Computed values

Task: estimate the r2SCAN result for antisite phosphorus on the gallium sublattice (P_Ga) in zinc-blende GaP (F4̄3m) (q = +2, point group Td) (remark: further local modes may be missing).
Answer: mean distance from P to 4 P neighbours (for the defect's P, 64-site cell, one k-point) 2.252 Å and net spin moment 0 μB

Task: estimate the transition-state theory with Eckart tunneling on r2SCAN-D4//ωB97X-D3(BJ) result for SiCl(CH₃)₃ + BH₃ → SiHCl(CH₃)₂ + BH₂CH₃ (gas-phase ligand exchange) (remark: not checked against measurements).
Answer: log10 of the rate constant in cm³ molecule⁻¹ s⁻¹ (100 °C, high-pressure limit) -19.2, log10 of the rate constant in cm³ molecule⁻¹ s⁻¹ (200 °C, high-pressure limit) -18.1, log10 of the rate constant in cm³ molecule⁻¹ s⁻¹ (300 °C, high-pressure limit) -17.3 and log10 of the rate constant in cm³ molecule⁻¹ s⁻¹ (400 °C, high-pressure limit) -16.8

Q: What does HSE06 on r2SCAN geometries give for an O atom (bonded to 2 In and 1 Ga; 2.89 Å from the defect) at an O vacancy (charge 0; the missing O was bonded to 1 In and 2 Ga; nearest metals Ga at 1.5 Å, In at 1.9 Å, Ga at 2.4 Å, Ga at 2.7 Å and Ga at 3.5 Å) in amorphous In-Ga mixed oxide with a molar In-to-Ga ratio of 3:1 (remark: such values missed their lab check; a learned potential made the glass)?
A: The quadrupole coupling C_Q of ¹⁷O is 3.92 MHz.

Task: estimate the HSE06-D3(BJ)//r2SCAN+rVV10 result for the reaction Si3H8(g) + H* → Si2H5* + SiH4(g) (exchange with a surface group; the molecule's Si atom gives one of its own H atoms to the leaving group, and takes the surface's) at a surface Ge atom next to Si on Si(001) surface with a 2×1 surface unit cell and H termination (2.36 nm² simulation cell) (remark: not checked against measurements).
Answer: adsorption energy before reaction (negative if bound) -0.66 eV, reaction energy (from the separated reactants to the separated products) -0.66 eV, reaction energy (from the separated reactants to the adsorbed products, before desorption) -0.95 eV and desorption energy of the gaseous product 0.29 eV

Task: estimate the r2SCAN on r2SCAN+rVV10 geometries result for a freestanding (001)-oriented rutile TiO₂ (P42/mnm) film 10 cation layers thick (relaxed in-plane lattice parameters, as-cut surface areas, clean surfaces) (remark: not checked against measurements; these methods wrongly put other TiO2 phases below rutile).
Answer: energy relative to the bulk rutile (P42/mnm) phase 376.9 meV per cation

Q: What does r2SCAN+rVV10 give for the band of the rock of GeH3 bonded to Ge (2 modes per cell) at the reacting site after the step GeH4(g) → GeH3* + H* (at neighbouring atoms of two dimers in one row (bare Ge and bare Ge)) on silicon (001) (clean, 2x1 reconstruction) (slab model with a cell area of 2.4 nm²) (remark: the product may have lower forms)?
A: The harmonic wavenumber of the band's lowest mode is 456 cm-1 and the harmonic wavenumber of the band's highest mode is 463 cm-1.

Task: estimate the PBEsol result for a CsCl-type NiAl bicrystal with Mn-for-Ni substitution at its Σ5 (310)[001] symmetric tilt boundary (number of solute atoms per unit GB area = 1.29 nm⁻²).
Answer: magnetic moment of the Mn solute 2.70 μB

Q: What does transition-state theory on optB88-vdW//r2SCAN+rVV10 give for the reaction Hf(NMe2)4 → C8H23HfN4* + H* (by C-H scission; Hf(NMe2)4 = tetrakis(dimethylamido)hafnium) at a full inhibitor layer of aniline (bound by aniline → C6H6N* + ½ H2; 2.6 per nm²) on bare Mo(110) (1.54 nm² cell, gas at 10 Pa) (remark: not checked against measurements; a product has no bond to the surface, and might desorb; assumes that the H is carried off; with estimated vibrations)?
A: The log10 of the net rate per site in s⁻¹, ignoring competing reactions (150 °C) is -12.4, the log10 of the net rate per site in s⁻¹, ignoring competing reactions (250 °C) is -11.2 and the log10 of the net rate per site in s⁻¹, ignoring competing reactions (350 °C) is -10.4.

Task: estimate the scalar-relativistic ωB97M-V result for the oxygen–molybdenum neutral-atom pair in isolation (lowest electronic state found, relative to the separated-atom limit) (remark: not checked against measurements).
Answer: interaction energy (0.45 Å apart) 922.8 eV, interaction energy (0.5 Å apart) 685.9 eV, interaction energy (0.6 Å apart) 386.0 eV, interaction energy (0.7 Å apart) 213.2 eV, interaction energy (0.8 Å apart) 116.9 eV and interaction energy (0.9 Å apart) 63.86 eV

Q: What does PBEsol give for Mo6 cluster on Ta(110) (unreacted with the surface) (remark: the same calculation in r2SCAN+rVV10 missed its lab check)?
A: The energy of the heaped or upright form less the flat-lying form is 1.60 eV.

Q: What does PBEsol give for randomly located aluminum vacancy defects (V_Al) in Al₃Ti (I4/mmm) (D0_22 phase, defects on 16% of Al sites, or 12.0 per 100 total sites) (remark: the lattice partly rebuilt itself on relaxing; a cell changed shape, which a film might not allow; not fully relaxed)?
A: The density of states at the Fermi level is 0.67 states/(eV atom).

Q: What does HSE06 give for a Si vacancy near the interface of SiO2 on the polar faces of 4H-SiC (3.8 Å into the 4H-SiC from interface 2, the C face, (000-1), of 4H-SiC against SiO2, at a site bonded to 4 C) (remark: one site in one model; shallow levels aren't counted; the defect moves or rebonds away from this site)?
A: The stable charge with the Fermi level at the VBM of 4H-SiC is 2 e and the stable charge with the Fermi level at the CBM of 4H-SiC is -3 e.

Q: What does r2SCAN-D4//ωB97X-D3(BJ) give for the gas-phase dissociation SiMe(OH)3 → SiMe(OH)2 + OH (remark: not checked against measurements)?
A: The bond dissociation energy at 0 K is 5.56 eV.

Q: What does rev-vdW-DF2 give for the sublimation 2 HfI4(s) → Hf2I8(g) (chain structure, space group C2/c, 4 formula units per primitive cell) (remark: this method missed its lab check on differences between like compounds; probably too high, as the crystal has no thermal expansion or disorder; the crystal's vibrations may need more k-points)?
A: The sublimation entropy at 298 K and 1 bar is 256 J/(mol K).

Q: What does rev-vdW-DF2//r2SCAN+rVV10 give for the reaction CH3(g) + H* → CH4(g) (abstraction by a radical) at a surface Si atom on hydrogen-terminated 4H-SiC(112̄0) surface (1.07 nm² simulation cell) (remark: not checked against measurements)?
A: The adsorption energy before reaction (negative if bound) is -0.15 eV, the reaction energy (from the separated reactants to the separated products) is -0.91 eV, the reaction energy (from the separated reactants to the adsorbed products, before desorption) is -1.05 eV and the desorption energy of the gaseous product is 0.14 eV.

Q: What does r2SCAN + Landauer transport give for the Σ3 (77-5)/(-1 -1 11)[1-10] asymmetric tilt grain boundary in rock-salt TiN (remark: this method missed its lab check on pure metals' clean boundaries; may not be converged)?
A: The specific resistance is 1.96 fΩ m², the mean electron reflection probability (incident from the (77-5) grain) is 72.6 %, the mean electron reflection probability (incident from the (-1 -1 11) grain) is 68.5 % and the Landauer conductance per area is 0.3600 ×10¹⁵ S/m².